First-principles data

[ωB97M(2)//PBE0-D3(BJ)] the gas-phase reaction MoEt5 → MoEt4 + Et: bond dissociation enthalpy at 298 K = 138.7 kJ/mol
[rev-vdW-DF2] surface reaction C2H5_ads → CH3CH_ads + H_ads on single-crystal Rh(211): breaking C-H bond distance at the TS = 1.63 Å, magnitude of the imaginary vibrational wavenumber at the saddle point, slab kept rigid = 770 1/cm, total net Bader charge of the adsorbed species in the TS geometry = -0.13 e, ΔE_ZPE‡ for the forward reaction = -0.11 eV
[LAK on r2SCAN geometries] InGaZnO4 quenched into the amorphous state at 270 K ps⁻¹, O atom (neighbours Ga at 1.88 Å (which has 3 O), Zn at 2.07 Å (4 O), In at 2.34 Å (6 O), In at 2.39 Å (5 O); 2.88 Å from the defect) at an O vacancy holding one H (charge +1; as H on metal; the missing O was bonded to 1 In and 2 Ga; nearest metals Ga at 1.8 Å, Ga at 2.0 Å, In at 2.5 Å, In at 3.2 Å and Zn at 3.2 Å) (remark: such values missed their lab check; a learned potential made the glass; includes a lasting rearrangement of the glass): C_Q(¹⁷O) = -3.36 MHz, asymmetry parameter η of the electric field gradient tensor = 0.32
[ωB97M-V without VV10//ωB97X-D3(BJ)] gaseous La(SH), name: (sulfanyl)lanthanum (remark: not checked against measurements; spin-contaminated): mean static electronic polarizability volume α′ = 29.4 Å3
[DD-PBE0 on HSE06 geometries] Si-I, Fe on a lattice site, charge 0, spin 2, about Cs symmetry, nucleus: Si with 4 Si at 2.34 to 2.36 Å, 3.87 Å from the atom with the most spin, mean of 2 alike: N↑ − N↓ in the atom's Voronoi cell = 0.028 electrons
[rev-vdW-DF2//r2SCAN+rVV10] pristine Mo(110), reaction C4H9S* + H2O → BuSH + OH* at a full inhibitor layer of butanethiol (bound by BuSH → C4H9S* + ½ H2; 5.9 per nm²), supercell area of 1.54 nm² (remark: r2SCAN+rVV10 missed its lab check on layers' densities and losses; a higher saddle may lie on the way): transition-state energy relative to the separated reactants = 0.53 eV, largest barrier from a minimum on the path itself = 0.35 eV
[HSE06 on r2SCAN geometries] non-crystalline Ga2O3, Ga atom (bonded to 4 O and 1 H; to 6 O without the defect; 1.90 Å from the defect) at an O vacancy holding one H (charge -1; as H on metal; the missing O was bonded to 4 Ga; nearest metals Ga at 1.2 Å, Ga at 1.5 Å, Ga at 3.2 Å, Ga at 3.4 Å and Ga at 3.4 Å) (remark: such values missed their lab check; a learned potential made the glass; metals trap two of the electrons, and in HSE06 such forms are almost never as stable as charge +1; the sign means little, as η is near 1): C_Q (e²qQ/h) of ⁷¹Ga = -19.6 MHz
[LDA] tetragonal (P42/nmc) HfO2 with Al on 6.25% of the cation sites and compensating vacancies on 1.56% of the O sites, clamped to the polar phase's (001) plane at 0% biaxial strain, in its own lowest orientation, one quasi-random Hf30Al2O63 cell (remark: not checked against measurements; the tetragonal cell is distorted, and is tetragonal only on average): short lattice constant of the pseudocubic cell = 4.959 Å, intermediate pseudo-cubic cell parameter = 5.008 Å, pseudocubic long-axis length = 5.167 Å
[RPBE] MeOH adsorbed on bare NiSi(010), in the setting Pnma, whose b is the shortest axis, molecular adsorption, coverage 0.89 nm⁻² (remark: not checked against measurements; the thin slab distorts; the surface is metastable, as it has a lower form): adsorption energy (negative if bound) = -0.36 eV
[rev-vdW-DF2 on r2SCAN+rVV10 geometries] low-density SiO2 glass, one Xe atom, energetically preferred site in one glass model, centered 3.59 Å from the nearest atom of the unperturbed network, closest approach Xe–O at 3.61 Å (remark: not checked against measurements; the glass is a bond-switching model): dissolution energy (referenced to the free gas, negative if favorable) = -0.36 eV
[optB88-vdW//rev-vdW-DF2] CoF2 on Si-terminated CoSi2(111) (remark: the same calculation in rev-vdW-DF2 missed its lab check; some starts fell apart, so it may be short-lived): adsorption energy E_ads (negative = bound) = -2.98 eV, formation energy relative to Co(s), HF(g) and H2(g) = -0.74 eV
[r2SCAN+rVV10] t-Hf0.5Zr0.5O2 (112) slab in vacuum (P42/nmc, 8 cation layers), hkl for a 3.6 × 3.6 × 5.2 Å cell, Hf/Zr planes alternating, +1 O (peroxide) per face per 37 Å² (remark: not checked against measurements; the k-mesh can miss a band edge): ionisation potential averaged over the two faces = 6.81 eV, E_vac − E_CBM averaged over both faces = 2.83 eV, calculated band gap (counting any surface states) = 4.0 eV
[rev-vdW-DF2] clean tungsten (110) surface, ordered monolayer of the phosphonic acid C12H27O3P (R-PO(OH)2 → RPO3H* + ½ H2, R = dodecyl), Γ = 3.54 molecules nm⁻², 1/cell: number of gauche defects in the chains = 0 per cell, average number of bonds to the surface = 2 per molecule, bond length ⟨r(O_mol–W_surf)⟩ = 2.15 Å
[transition-state theory with Eckart tunneling on PW6B95-D3(BJ)//ωB97X-D3(BJ)] gas-phase silyl group transfer between Si(OCH3)4 and Si2H6 producing CH3OSi(OCH3)(SiH3)OCH3 and SiH3OCH3 (remark: not checked against measurements): log10(k∞/cm³ molecule⁻¹ s⁻¹) at 100 °C = -39.5, log10(k∞/cm³ molecule⁻¹ s⁻¹) at 200 °C = -34.3, log10(k∞/cm³ molecule⁻¹ s⁻¹) at 300 °C = -31.0, log10(k∞/cm³ molecule⁻¹ s⁻¹) at 400 °C = -28.5
[transition-state theory on optB88-vdW//r2SCAN+rVV10] bare Ru(0001), reaction [C6H17N2Si]* + RuCp2 → C5H5* + [C6H17N2Si]Ru(C5H5)* (RuCp2 = bis(cyclopentadienyl)ruthenium) at a full inhibitor layer of bis(dimethylamino)dimethylsilane (bound by SiMe2(NMe2)2 → SiC6H17N2* + ½ H2; 1.9 per nm²), less one molecule per cell,, 1.57 nm² cell, gas at 10 Pa (remark: not checked against measurements; from a constrained structure, not a true saddle; with estimated vibrations): log10 of the rate constant from the adsorbed state in s⁻¹ at 250 °C = -3.7
[r2SCAN+rVV10] SiCl2 adsorbed on hydroxylated monoclinic ZrO2(-111), with 4.5 bridging OH per nm², coverage 0.75 per nm², intact (remark: a bond of the surface opens): minimum Cl-Zr distance between adsorbate Cl and surface Zr = 2.83 Å, minimum Si-Zr distance between adsorbate Si and surface Zr = 2.73 Å, minimum Si-O distance between adsorbate Si and surface O = 1.75 Å, largest Δr(Si–Cl) upon adsorption = 0.137 Å
[r2SCAN] oxygen vacancy point defect in non-crystalline In2O3 (remark: a learned potential made the glass; not checked against measurements): standard deviation over samples of the barrier to long-range migration out of the deepest site, charge state +2 = 0.26 eV
[r2SCAN + T-matrix and Boltzmann transport] ZB GaAs, P substitutional on Ga, charge state +2, free-carrier scattering neglected, defect concentration 1 × 10²⁰ cm⁻³, T = 300 K, RTA (remark: this method missed its lab check on dopants that give free carriers; the defect's scattering is probably a little low): phonon frequency at 50% thermal conductivity accumulation = 1.5 THz, mean free path below which phonons carry 50% of the heat = 270 nm
[r2SCAN] 3C-SiC, Gd substitutional on Si (remark: the spin is unsure): unpaired electron count excluding 4f shells at charge 0 = 1, unpaired electron count excluding 4f shells at charge -1 = 0.0
[r2SCAN] La-doped tetragonal (P42/nmc) HfO2 with La on 12.5% of cation sites and compensating vacancies on 3.12% of O sites, in-plane lattice fixed to the polar phase's (111) plane at 0% biaxial strain, most stable orientation of this phase, one Hf28La4O62 special quasirandom structure (remark: not checked against measurements; the tetragonal cell is distorted, and is tetragonal only on average; nearer to cubic than to tetragonal): short lattice constant of the pseudocubic cell = 5.148 Å, intermediate pseudo-cubic cell parameter = 5.169 Å, pseudocubic long-axis length = 5.197 Å
[PBEsol on r2SCAN+rVV10 geometries] (Sc_Al)₂ complex at the 180° domain wall lying in the (11-20) plane of wurtzite AlN, armchair polarity inversion boundary, defect pair with q = 0 at (0.333, 0.667, 0) and (-0.333, 0.333, -0.5) in nonpolar parent coordinates, areal pair density 1/(107 Å²) (remark: not checked against measurements): E_bind (defect–wall, positive when attractive) = 0.123 eV, unsigned energy difference of the defect between the two domains = 0.000 eV
[B2GP-PLYP-D3(BJ)//ωB97X-D3(BJ)] MoH(g) + e⁻ → Mo⁻(g) + H(g) (remark: not checked against measurements): thermodynamic threshold (T = 0 K) = 1.75 eV
[r2SCAN+rVV10] glassy Hf2Si2O5N2, reaction Si-N + HF → Si-F + H-N of one molecule with one Si-N bond, a single 1.7 Å bond taken as typical, Si under attack has 2 Si–O and 2 Si–N bonds, leaving N bridges 3 Si with angles of 122° and 123° to the attacked bond (remark: this method missed its lab check on reaction energies; a learned potential made the glass; the search is unsure in glasses with a metal; the attacked bond doesn't fully break): reaction Gibbs energy at 25 °C and 1 bar partial pressure of each gas = 0.24 eV, reaction Gibbs energy at 400 °C and 1 bar partial pressure of each gas = 0.83 eV, reaction Gibbs energy at 900 °C and 1 bar partial pressure of each gas = 1.59 eV
[a collision-limit estimate on ωB97M(2)//PBE0-D3(BJ)] gas-phase reaction Sc(thd)3 → Sc(thd)2 + thd, thd: 2,2,6,6-tetramethyl-3,5-heptanedionato (remark: not checked against measurements; the functionals disagree widely): upper bound on log10(k∞/s⁻¹) at 200 °C = -36.2, upper bound on log10(k∞/s⁻¹) at 300 °C = -26.0, upper bound on log10(k∞/s⁻¹) at 400 °C = -18.9
[r2SCAN + spin-orbit coupling] TaCoB2 (Pnma, No. 62), structure optimized with r2SCAN, axes chosen so that c > a > b: ballistic conductance per unit area across the (111) plane = 0.241 ×10¹⁵ S/m²
[r2SCAN-D4//ωB97X-D3(BJ)] gas-phase dissociative ionization e⁻ + SiMe(NMe2)3 → Si(NMe2)3 + CH3⁺ + 2 e⁻ (remark: not checked against measurements): thermodynamic threshold (T = 0 K) = 13.71 eV
[ωB97M-V/C-PCM//B3LYP-D4] reaction in which aqueous peracetic acid oxidizes the germanium–hydrogen bond of the GeH(SiH3)2-H cluster model for SiGe, microsolvated by 3 additional waters, 1 mol/L etchant, concerted oxidation (remark: this method missed its lab check): complexation free energy at 25 °C (reactant complex minus separated reactants) = 37.5 kJ/mol, G_rel of the product complex (25 °C, reference: infinitely separated reactants) = -323.8 kJ/mol
[LDA on rescaled PBEsol geometries] Ir (Fm-3m), (243) surface, unreconstructed, vicinal to (111) (remark: not checked against measurements): E_vac − EF = 5.5 eV; vs experiment: Ir (fcc, Fm-3m): work function = 5.3 eV (polycrystal)
[HSE06-D3(BJ)//r2SCAN+rVV10] a-WO3 surface (4.1 OH nm⁻²) representing the native oxide of tungsten, reaction O-H* + MoO2Cl2 → O-MoOCl2(OH)*, supercell area of 1.46 nm² (remark: not checked against measurements; one patch of a glass that a learned potential made): ΔEr for forming the adsorbed products from the non-interacting reactants = -0.86 eV
[scalar-relativistic MP2] isolated neutral Be–Ge atom pair, ΔE = E_pair − ΣE_atom, lowest electronic state identified (remark: not checked against measurements): interaction potential at an internuclear distance of 1.4 Å = 5.685 eV, interaction potential at an internuclear distance of 1.5 Å = 3.496 eV, interaction potential at an internuclear distance of 1.6 Å = 1.781 eV, interaction potential at an internuclear distance of 1.8 Å = -0.080 eV
[B3LYP-D4/C-PCM] third transition state in the aqueous cleavage of the Ge-O bond of Ge(OH)3-OSi(OH)3 (a cluster model of SiGe's oxide) by acid hydrolysis with H3O⁺, 3 further explicit waters, etchant at 1 mol/L, associative path; at this point: Ge-O breaks and H transfer: interatomic distance r(Ge-O) for the bond to the departing group = 2.428 Å, magnitude of the imaginary frequency ν‡ = 172 1/cm
[r2SCAN] NbAs (I41md, No. 109), shear displacement by [100] across the (010) plane, interplanar spacing 1.73 Å at the slip plane (remark: not checked against measurements): unstable SFE with out-of-plane relaxation only = 2295 mJ/m², fraction of the full slip at which the generalized stacking fault energy peaks, relaxed only along the normal = 0.5, peak restoring shear stress from the GSFE curve, normal-only relaxation = 23.74 GPa